Computed values

* CaScSn₆ (P4/mmm, tetragonal): DFT-r2SCAN formation enthalpy -0.30 eV per atom
* TiIr₂Ga (I4/mmm, tetragonal), -1% uniaxial strain along [001]: DFT-r2SCAN a-axis lattice constant 4.092 Å, lattice parameter c 6.814 Å, theoretical density 14.62 g/cm³, average distance from each atom to its closest neighbor 2.662 Å, shortest Ti nearest-neighbour distance 2.662 Å, largest Ti–ligand distance in the first coordination shell 2.893 Å